We ran GGA-PBEsol on Ni_3 cluster on Si(111):H with each top-layer Si atom bonded to one H (minimum-energy geometry found, adsorbate–surface reaction allowed) (remark: the same calculation in r2SCAN+rVV10 missed its lab check; an atom lies within the surface; includes the cost of raising sunken adatoms to the surface; it reacts with the surface, and a lower structure may well be missing) and found that its energy gain per atom on clustering of isolated adatoms (positive if clustering is favorable) is 0.17 eV. We ran r²SCAN+rVV10 on the clean Ta-terminated θ-TaN(0001) surface with an adsorbed Nb_3 cluster (best structure from the search, no reaction with the substrate) (remark: this method missed its lab check; the program warned about an electronic state; the slab's magnetism may be an artefact) and found that its energy gain per atom on clustering of isolated adatoms (positive if clustering is favorable) is 0.24 eV, its reaction energy for cluster(N) → cluster(N−1) + isolated adatom, all adsorbed is 0.21 eV, its formation energy per atom relative to the bulk metal is 0.39 eV and its per-atom atomisation energy of the adsorbed cluster into gas-phase atoms, leaving the clean slab is 6.37 eV. We ran r²SCAN+rVV10 on a 3-atom Mn cluster on monolayer MoTe2 (lowest form found, unreacted with the surface) (remark: this method missed its lab check; an atom lies within the surface; includes the cost of raising sunken adatoms to the surface; rests on an intact structure that is metastable against reacting with the surface; its magnetic state differs between methods) and found that its energy gain per atom on clustering of isolated adatoms (positive if clustering is favorable) is -1.00 eV and its reaction energy for cluster(N) → cluster(N−1) + isolated adatom, all adsorbed is -1.54 eV. When Nb_3 cluster on TiN(111) with F at 100% of the next-layer N sites (minimum-energy geometry found, adsorbate–surface reaction allowed) is calculated with GGA-PBEsol (remark: the same calculation in r2SCAN+rVV10 missed its lab check; it reacts with the surface, and a lower structure may well be missing; an idealized termination), the energy gain per atom on clustering of isolated adatoms (positive if clustering is favorable) is 2.10 eV and the formation energy per atom relative to the bulk metal is 2.35 eV. When the Pd_2 cluster on α-cristobalite SiO2(101) (2.4 OSiMe3/nm², 2.4 OH/nm²) (best structure from the search, no reaction with the substrate) is calculated with HSE06+D3(BJ)//r²SCAN+rVV10 (remark: the same calculation in r2SCAN+rVV10 missed its lab check; may include a change of the surface itself; an atom lies within the surface; rests on an intact structure that is metastable against reacting with the surface), the energy gain per atom on clustering of isolated adatoms (positive if clustering is favorable) is 0.12 eV, the reaction energy for cluster(N) → cluster(N−1) + isolated adatom, all adsorbed is 0.24 eV and the per-atom atomisation energy of the adsorbed cluster into gas-phase atoms, leaving the clean slab is 1.55 eV. When a 2-atom Rh cluster on bare wurtzite ZnO(10-10) (lowest form found, unreacted with the surface) is calculated with HSE06+D3(BJ)//r²SCAN+rVV10 (remark: the same calculation in r2SCAN+rVV10 missed its lab check; the intact adatom is only metastable; rests on an intact structure that is metastable against reacting with the surface), the energy gain per atom on clustering of isolated adatoms (positive if clustering is favorable) is 0.63 eV and the reaction energy for cluster(N) → cluster(N−1) + isolated adatom, all adsorbed is 1.26 eV.